Calculated properties

crystal, space group, theory, bulk modulus B_0 [GPa]
Pd1 Pt1, P-6m2, PET-OMAD-S (machine-learned potential), 236